[PBE0-D3(BJ)//ωB97M-V] gas-phase reaction SnI4 + NH3 → SnI3(NH2) + HI (remark: not checked against measurements; the saddle lies below the separated products; the barrier from the reactants' complex may be much higher): apparent enthalpy barrier of the single step at 298 K, relative to infinitely separated reactants = 75.6 kJ/mol
[r2SCAN+rVV10] W/o-Hf0.5Zr0.5O2/W stack in short circuit ((001)-oriented Pca2_1 film, (111)-oriented metal), 8 cation planes thick, ordered alloy, bcc W strained to fit the film, abrupt single-domain model, polarization counted from cubic fluorite, planes counted from the interface that the polarization points away from (remark: not checked against measurements; the electrode is strained by up to 6.7%): layer-resolved density of states at EF for cation layer 1 = 0.063 per eV per cation, layer-resolved density of states at EF for cation layer 2 = 0.0028 per eV per cation, layer-resolved density of states at EF for cation layer 3 = 0.00020 per eV per cation, layer-resolved density of states at EF for cation layer 4 = 2e-05 per eV per cation, layer-resolved density of states at EF for cation layer 5 = 5.6e-05 per eV per cation, layer-resolved density of states at EF for cation layer 6 = 0.00088 per eV per cation
[rev-vdW-DF2//r2SCAN+rVV10] clean ruthenium (0001) surface, reaction Hf(OiPr)4 → C12H27HfO4* + H* (by C-H scission; Hf(OiPr)4 = tetraisopropoxohafnium) at a full inhibitor layer of butanethiol (bound by BuSH → C4H9S* + ½ H2; 5.7 per nm²), 1.57 nm² surface unit cell (remark: not checked against measurements; from a constrained structure, not a true saddle; the inhibitors move aside, over an unknown barrier): transition-state energy relative to the separated reactants = 3.35 eV, ΔE‡ (from the adsorbed state) = 4.07 eV, TS energy on the inhibited surface relative to that on the uninhibited surface, each at its best site = 5.40 eV
[optB88-vdW//rev-vdW-DF2] surface decomposition of Al(CH3)2ClI* to Al(CH3)2I* + Cl* on the Al termination of θ-CuAl2(001) (remark: the same calculation in rev-vdW-DF2 missed its lab check; a lower path, on which other bonds change too, may exist): Ea from the adsorbed reactant = 0.65 eV
[PBEsol on HSE06 geometries] HfO2/SiO2/Si0.75Ge0.25(001) (channel strained to Si), Si dangling bond (backed by one Ge, one O and one Si) (charge +1; 0.9 Å into the Si0.75Ge0.25 from the Si0.75Ge0.25/SiO2 interface at the channel's upper face; nearest its centre are Si at 0.0 Å, O at 1.6 Å and Si at 2.3 Å) in a stack (remark: atoms' shifts narrowly missed their lab check; one small model of the interface; the alloy is an ordered stand-in): defect-induced initial-state Ge 2p core-level shift for one atom 3.3 Å from the defect center = 0.41 eV, defect-induced initial-state Ge 2p core-level shift for one atom 3.4 Å from the defect center = 0.43 eV, defect-induced initial-state O 1s core-level shift for one atom 3.7 Å from the defect center = 0.19 eV, defect-induced initial-state Si 2p core-level shift for one atom 3.8 Å from the defect center = 0.34 eV, defect-induced ΔEB(Si 2p) (initial state, one atom 3.9 Å from the defect center, 3rd highest of 3 distinct values there) = 0.16 eV, initial-state Si 2p binding-energy shift caused by the defect (mean over 3 atoms 3.9 Å from the defect's centre, the 2nd highest in value of 3 sorts there) = 0.31 eV
[rev-vdW-DF2] bond scission of adsorbed CHCCCH2CHCO that gives CHCCCH2CHC* and O* on rhodium (211) (remark: not checked against measurements): reaction energy with each species adsorbed separately = -0.41 eV
[PBEsol ΔSCF on r2SCAN+rVV10 geometries] dehydrated amorphous SiO2 with strained, exposed Si sites and 1.4 free OH/nm², F atom (bonded to Si of the surface) of reacted WF6 (split into F5W (on O) and F (on Si)), surface concentration Γ = 0.69 nm⁻² (remark: not checked against measurements; one small patch, and a learned potential made the glass; the surface is metastable, as it has a lower form; other products may be lower): F 1s CLS vs. W-bonded F in gas-phase WF6 = -0.75 eV
[LDA] titanium-doped tetragonal-phase ZrO2 (P42/nmc), doping level 9.38% of cation sites, zero pressure, one Zr29Ti3O64 SQS (remark: not checked against measurements; the cell is held, and may deform if free): mean high-frequency relative permittivity = 5.71
[ωB97X-D3(BJ)] gaseous Hf(OH)⁻, triplet, anion of: hydroxohafnium (remark: more diffuse functions might bind the anion more; the ion is at best metastable): harmonic normal-mode frequency no. 1 of 3 counted from the lowest = 342 1/cm, harmonic normal-mode frequency no. 2 of 3 counted from the lowest = 573 1/cm, harmonic normal-mode frequency no. 3 of 3 counted from the lowest = 3837 1/cm
[r2SCAN+rVV10] SiBCN glass (H atomic fraction 8%, model stoichiometry Si28B24N54C8H10), reaction Si-N + NH3 → Si-NH2 + H-N of one molecule with one Si-N bond, at one 1.67 Å bond picked as typical, with the attacked Si bonded to 3 N and 1 C, and the leaving N to 3 Si at angles of 124° and 140° to the bond, in the product (remark: the glass is a bond-switching model; other bonds change too; the attacked bond doesn't fully break): partial charge of the attacked silicon from Bader analysis = 3.02 e, Bader charge of the leaving nitrogen = -2.06 e, q_Bader(N of the molecule) = -1.58 e, net Bader charge on the transferring H = 0.45 e
[ωB97M-V//ωB97X-D3(BJ)] gas-phase ion-pair formation e⁻ + FeCpH(CO)2 → FeCp(CO)2⁺ + H⁻ + e⁻ (remark: not checked against measurements; the double hybrid and the other functionals disagree): thermodynamic threshold (T = 0 K) = 8.66 eV
[transition-state theory on HSE06-D3(BJ)//r2SCAN+rVV10] hydroxylated m-ZrO2(-111) with 4.5 × 10¹⁴ bridging OH/cm², reaction C6H11O* + H2O → C6H12O + OH* at a full inhibitor layer of 3-hexyne (bound by hexyne + H* → C6H11*; 3.0 per nm²), surface cell area 1.33 nm², p = 10 Pa (remark: r2SCAN+rVV10 missed its lab check on layers' densities and losses; the top comes before the co-reactant splits): Arrhenius activation energy for reaction from the adsorbed state (250 °C) = 1.60 eV, base-10 logarithm of the unimolecular rate constant from the adsorbed state in s⁻¹ at 250 °C = -2.5, log10(k_−1/s⁻¹) for the reverse step at 250 °C = 5.3, log10 of the reaction probability at 250 °C = -8.9
[B3LYP-D4/C-PCM with no outer waters] aqueous [WO2(C2H4NO2)(OH)(H2O)] complex, distorted octahedral, singlet, ligand bound by 1 O on N and 1 carbonyl O, protonated at amide N; ligand, in any protonation state: acetohydroxamate: maximum harmonic vibrational wavenumber = 3820 1/cm
[HSE06] ordered PtCd0.5Zn0.5 [P4/mmm, tetragonal], geometry optimized at the r²SCAN level: Sharvin conductance per unit area through the (001) plane = 0.752 ×10¹⁵ S/m², Sharvin conductance per unit area through the (100) plane = 0.613 ×10¹⁵ S/m², Sharvin conductance per unit area through the (110) plane = 0.547 ×10¹⁵ S/m², Sharvin conductance per unit area through the (101) plane = 0.603 ×10¹⁵ S/m², Sharvin conductance per unit area through the (111) plane = 0.571 ×10¹⁵ S/m²
[ωB97X-D3(BJ)] gaseous Hf(OSiH2OSiH2OH)(MeCp)2(CH3): μ = 3.77 D
[scalar-relativistic r2SCAN] pair of neutral Ba and Tl atoms in vacuum, lowest state identified, spin-unrestricted SCF: number of excess majority-spin electrons at a distance of 0.9 Å = 3, number of excess majority-spin electrons at a distance of 1.1 Å = 1, number of excess majority-spin electrons at a distance of 1.2 Å = 1, number of excess majority-spin electrons at a distance of 1.3 Å = 1, number of excess majority-spin electrons at a distance of 1.4 Å = 1, number of excess majority-spin electrons at a distance of 1.5 Å = 1
[r2SCAN+rVV10] a single Cu adatom on monolayer MoS2: distance to the closest S atom at the energetically most favorable site = 2.23 angstrom, vertical distance above the outermost atom of the clean surface, at the minimum-energy site = 1.24 angstrom, atoms-in-molecules (AIM) charge at the lowest-energy site = 0.44 e, magnitude of the adatom's Hirshfeld magnetic moment (spin only) at the lowest-energy site = 0.27 μ_B
[ωB97X-D3(BJ)] gaseous AlMe(SiH3), name: methyl(silyl)aluminium: aluminum–carbon distance = 1.966 angstrom, aluminum–silicon distance = 2.464 angstrom, angle C-Al-Si = 119 degrees
[r2SCAN+rVV10] nonpolar o-phase (Pbcn) HfO2 (001) film with 8 layers of metal ions and vacuum on both sides, pristine surface, indexed using lattice parameters 4.9, 5.7 and 5.2 Å (remark: not checked against measurements): surface stress component parallel to the 4.90 Å lattice vector (positive = tensile) = 1.26 N/m, in-plane surface stress normal to the 4.90 Å lattice vector (positive = tensile) = -1.06 N/m, absolute shear surface stress along the 4.90 Å lattice vector = 0.01 N/m
[LAK on r2SCAN geometries] gallium zinc oxide (amorphous, 1 Ga per 5 Zn), interstitial H (charge 0; as H on metal; nearest metals Zn at 1.7 Å, Zn at 1.7 Å, Zn at 2.4 Å, Ga at 3.0 Å and Ga at 3.3 Å) (remark: not checked against measurements; a learned potential made the glass; this form is never the stable one in HSE06): second-moment width √M2 of the full In, Ga and H ESR hyperfine envelope = 10.0 mT, standard deviation of the complete electron paramagnetic resonance line shape from hyperfine coupling to all indium, gallium and hydrogen nuclei but the single largest contributor = 1.3 mT, spin participation number divided by the number of atoms in the cell (N ≈ 150) = 0.068
[B2GP-PLYP-D3(BJ)//ωB97X-D3(BJ)] gas-phase dissociative electron attachment e⁻ + AlMe2Cl → AlMe2⁻ + Cl (remark: not checked against measurements): thermodynamic threshold (T = 0 K) = 4.42 eV
[r2SCAN+rVV10] zinc- and hafnium-codoped wurtzite GaN, with 8.33% and 8.33% of cation sites occupied, respectively, zero pressure, one Ga40Zn4Hf4N48 SQS (remark: not checked against measurements): basal-plane static dielectric constant at fixed strain = 10.12, clamped static relative permittivity along the c axis = 12.41
[RPBE] Ag at the Σ3 (111)[1-10] symmetric tilt grain boundary in fcc Cu, one solute atom per 0.66 nm² (remark: only its sign in r2SCAN was checked against measurements): Rice-Wang strengthening energy per solute atom (positive = strengthening, negative = embrittling), solute in its most stable site on either fracture surface = -0.50 eV
[vdW-DF2] 3-hexyne adsorbed on W(110), with half a layer of O in threefold hollows (2×1), adsorbed as the whole molecule, 0.88 per square nanometre (remark: not checked against measurements; a bond of the surface opens): adsorption energy (negative if bound) = -2.06 eV
[HSE06 ΔSCF on r2SCAN geometries] a-InGaZnO (In:Ga:Zn = 4:2:3), nearest metal to an H on metal at an O vacancy holding one H (charge -1; with two electrons trapped on metals) (remark: not checked against measurements; a learned potential made the glass; without the cell's charged background, about 0.2 eV higher per unit of positive charge; most sites may ionize in a larger cell; some sites include a lasting rearrangement of the glass; most sites are probably less stable than at charge +1): mean In 3d core-level binding-energy shift over 5 In sites (relative to the In mean in the defect-free film) = 0.14 eV, lowest In 3d binding energy shift among 5 In sites with respect to the In average in the defect-free film = -0.32 eV, In 3d core-level binding energy shift relative to the In average in the defect-free film (maximum over 5 sites where the atom is In) = 0.56 eV
[CCSD(T)//ωB97X-D3(BJ)] metathesis reaction MoF6 + AlI3 → MoF5I + AlFI2 in the gas phase (remark: not checked against measurements): enthalpy of reaction at 298 K = -5.9 kJ/mol
[transition-state theory on HSE06-D3(BJ)//r2SCAN+rVV10] amorphous Al2O3 with 7.2 OH per 100 Å² of surface, reaction O-[C4H12NSi]* + MoCp2H2 → O-MoH(C5H5)2* + [C4H12NSi]H (MoCp2H2 = bis(cyclopentadienyl)dihydridomolybdenum) at a full inhibitor layer of bis(dimethylamino)dimethylsilane (bound by SiMe2(NMe2)2 + H* → SiC4H12N* + C2H7N; 1.8 per nm²), less one molecule per cell,, surface cell area 1.11 nm², p = 10 Pa (remark: not checked against measurements; from a constrained structure, not a true saddle; one patch of a glass that a learned potential made; the slab has a lower form; with estimated vibrations): base-10 logarithm of the unimolecular rate constant from the adsorbed state in s⁻¹ at 250 °C = -20.8
[RPBE//rev-vdW-DF2] step in which adsorbed MoOCl3 and adsorbed Al react to give adsorbed MoOCl2 and adsorbed AlCl on Mo(110) (remark: this method puts whole depositions too far uphill): reaction energy with each species adsorbed separately = -0.63 eV
[HSE06 on r2SCAN+rVV10 geometries] anatase TiO2 co-doped with 1 Al on Ti and 1 F on O sites per 16 formula units, lowest-energy ordering sampled, stress-free Pm structure (remark: not checked against measurements): calculated band-gap energy = 3.72 eV
[LAK on r2SCAN geometries] reduced-density amorphous InGaZnO4 (ρ = 5.53 g cm⁻³), O atom (bonded to 1 In, 1 Ga and 1 Zn; 2.78 Å from the defect) at interstitial H (charge -1; as H on metal; nearest metals Zn at 1.6 Å, Zn at 1.7 Å, Zn at 2.5 Å, Zn at 2.9 Å and Zn at 3.1 Å) (remark: such values missed their lab check; a learned potential made the glass; usually not the lowest form at this charge; includes a lasting rearrangement of the glass): C_Q(¹⁷O) = 4.18 MHz
[r2SCAN on r2SCAN+rVV10 geometries] adsorbate-free Co(0001), C atom (in CH3; bonded to 3 H, and to 3 Co of the surface; one of 2 alike) of reacted GaMe3 (split into CH3Ga (on Co) and 2 × CH3 (on Co)), surface concentration Γ = 1.19 nm⁻² (remark: other products may be lower): ground-state QTAIM charge of C = -0.47 e, net Bader charge of the core-ionized carbon atom, core-hole charge included = -1.24 e, extra electrons in the adsorbate's Bader volumes with the core hole relative to the ground state (overestimate of charge transfer) = 0.67
[DD-PBE0 on r2SCAN+rVV10 geometries] Be-doped anatase TiO2 with 1 Be substituting for Ti and 1 oxygen vacancy per 16 formula units, stress-free P1 structure, lowest-energy arrangement identified (remark: not checked against measurements): calculated band-gap energy = 3.78 eV